DFT results

At the DFT-r2SCAN level, YSn2Ge in P4/mmm, tetragonal shows an imaginary part of the interband dielectric function at 0.5 eV of 109, an imaginary part of the interband dielectric function at 0.75 eV of 78, an imaginary part of the interband dielectric function at 1 eV of 41, an imaginary part of the interband dielectric function at 1.25 eV of 33, an imaginary part of the interband dielectric function at 1.5 eV of 27 and an imaginary part of the interband dielectric function at 2 eV of 23.
According to DFT-r2SCAN, La2RhPd3As4 in P-4m2, tetragonal has an imaginary part of the interband dielectric function at 3 eV of 10 and an imaginary part of the interband dielectric function at 5 eV of 7.9.
According to DFT-r2SCAN, La2Ir3Ge5 in Ibam, orthorhombic has an imaginary part of the interband dielectric function at 3 eV of 13 and an imaginary part of the interband dielectric function at 5 eV of 11.
At the DFT-r2SCAN level, magnesium plumbide in Pnma, orthorhombic shows an imaginary part of the interband dielectric function at 0.5 eV of 11, an imaginary part of the interband dielectric function at 0.75 eV of 11, an imaginary part of the interband dielectric function at 1 eV of 18, an imaginary part of the interband dielectric function at 1.25 eV of 23, an imaginary part of the interband dielectric function at 1.5 eV of 31 and an imaginary part of the interband dielectric function at 2 eV of 45.
At the DFT-r2SCAN level, Nb2Pd8Pt in C2/m, monoclinic shows an imaginary part of the interband dielectric function at 0.5 eV of 77, an imaginary part of the interband dielectric function at 0.75 eV of 50, an imaginary part of the interband dielectric function at 1 eV of 48, an imaginary part of the interband dielectric function at 1.25 eV of 42, an imaginary part of the interband dielectric function at 1.5 eV of 40 and an imaginary part of the interband dielectric function at 2 eV of 35.
At the DFT-r2SCAN level, Y5ScSe6 in C2/m, monoclinic shows an imaginary part of the interband dielectric function at 3 eV of 1.2 and an imaginary part of the interband dielectric function at 5 eV of 6.3.
According to DFT-r2SCAN, VW5Ir6 in Immm, orthorhombic has an imaginary part of the interband dielectric function at 3 eV of 26 and an imaginary part of the interband dielectric function at 5 eV of 15.
At the DFT-r2SCAN level, Y2MgPt4Al3 in P-4m2 shows an imaginary part of the interband dielectric function at 3 eV of 9.0 and an imaginary part of the interband dielectric function at 5 eV of 7.6.
At the DFT-r2SCAN level, La7Sb in Fm-3m shows an imaginary part of the interband dielectric function at 3 eV of 8.7 and an imaginary part of the interband dielectric function at 5 eV of 5.5.
At the DFT-r2SCAN level, Y2Pt4CuSb3 in P-4m2 shows an imaginary part of the interband dielectric function at 0.5 eV of 63, an imaginary part of the interband dielectric function at 0.75 eV of 46, an imaginary part of the interband dielectric function at 1 eV of 22, an imaginary part of the interband dielectric function at 1.25 eV of 18, an imaginary part of the interband dielectric function at 1.5 eV of 17 and an imaginary part of the interband dielectric function at 2 eV of 12.
At the r2SCAN+rVV10 level, Sc3In2Te6 in C2/m, monoclinic shows an imaginary part of the interband dielectric function at 0.5 eV of 3.4, an imaginary part of the interband dielectric function at 0.75 eV of 3.1, an imaginary part of the interband dielectric function at 1 eV of 2.5, an imaginary part of the interband dielectric function at 1.25 eV of 4.5, an imaginary part of the interband dielectric function at 1.5 eV of 4.0 and an imaginary part of the interband dielectric function at 2 eV of 10.
At the DFT-r2SCAN level, ScPd15Zn4 in P4/mmm, tetragonal shows an imaginary part of the interband dielectric function at 3 eV of 12 and an imaginary part of the interband dielectric function at 5 eV of 5.8.
According to DFT-r2SCAN, Y6RhSe3S2 in C2/m, monoclinic has an imaginary part of the interband dielectric function at 3 eV of 5.6 and an imaginary part of the interband dielectric function at 5 eV of 6.1.
At the DFT-r2SCAN level, La2Ir5Ge4 in Fmmm, orthorhombic shows an imaginary part of the interband dielectric function at 3 eV of 11 and an imaginary part of the interband dielectric function at 5 eV of 7.8.
At the DFT-r2SCAN level, LaScS2 in R3m, rhombohedral shows an imaginary part of the interband dielectric function at 3 eV of 2.2 and an imaginary part of the interband dielectric function at 5 eV of 6.9.
At the DFT-r2SCAN level, Hf2ZrCo in Pnma, orthorhombic shows an imaginary part of the interband dielectric function at 3 eV of 15 and an imaginary part of the interband dielectric function at 5 eV of 8.0.
At the DFT-r2SCAN level, Ta2NbAlB8 in P6/mmm, hexagonal shows an imaginary part of the interband dielectric function at 3 eV of 14 and an imaginary part of the interband dielectric function at 5 eV of 9.9.
According to DFT-r2SCAN, BaAuIn2Sn in I4mm, tetragonal has an imaginary part of the interband dielectric function at 0.5 eV of 40, an imaginary part of the interband dielectric function at 0.75 eV of 16, an imaginary part of the interband dielectric function at 1 eV of 11, an imaginary part of the interband dielectric function at 1.25 eV of 21, an imaginary part of the interband dielectric function at 1.5 eV of 25 and an imaginary part of the interband dielectric function at 2 eV of 24.
According to DFT-r2SCAN, ScZrSi2 in Amm2, orthorhombic has an imaginary part of the interband dielectric function at 0.5 eV of 32, an imaginary part of the interband dielectric function at 0.75 eV of 30, an imaginary part of the interband dielectric function at 1 eV of 24, an imaginary part of the interband dielectric function at 1.25 eV of 23, an imaginary part of the interband dielectric function at 1.5 eV of 19 and an imaginary part of the interband dielectric function at 2 eV of 16.
At the DFT-r2SCAN level, Sc2MnAl3 in P63/mmc shows an imaginary part of the interband dielectric function at 3 eV of 12 and an imaginary part of the interband dielectric function at 5 eV of 11.
According to DFT-r2SCAN, V5Ru3 in Cmmm has an imaginary part of the interband dielectric function at 0.5 eV of 85, an imaginary part of the interband dielectric function at 0.75 eV of 64, an imaginary part of the interband dielectric function at 1 eV of 52, an imaginary part of the interband dielectric function at 1.25 eV of 56, an imaginary part of the interband dielectric function at 1.5 eV of 45 and an imaginary part of the interband dielectric function at 2 eV of 33.
At the DFT-r2SCAN level, TaMnP in P-62m, hexagonal shows an imaginary part of the interband dielectric function at 3 eV of 17 and an imaginary part of the interband dielectric function at 5 eV of 9.4.
According to DFT-r2SCAN, Ca2AlSi in Amm2 has an imaginary part of the interband dielectric function at 0.5 eV of 2.6, an imaginary part of the interband dielectric function at 0.75 eV of 3.7, an imaginary part of the interband dielectric function at 1 eV of 10, an imaginary part of the interband dielectric function at 1.25 eV of 9.6, an imaginary part of the interband dielectric function at 1.5 eV of 16 and an imaginary part of the interband dielectric function at 2 eV of 16.
According to DFT-r2SCAN, Ba2Ag4Au3In in P-4m2, tetragonal has an imaginary part of the interband dielectric function at 0.5 eV of 82, an imaginary part of the interband dielectric function at 0.75 eV of 54, an imaginary part of the interband dielectric function at 1 eV of 41, an imaginary part of the interband dielectric function at 1.25 eV of 26, an imaginary part of the interband dielectric function at 1.5 eV of 19 and an imaginary part of the interband dielectric function at 2 eV of 8.6.